- Cs2TcCl2F4 (space group C2/m): HSE06 hybrid DFT calculated minimum vertical gap between the valence and conduction bands 3.92 eV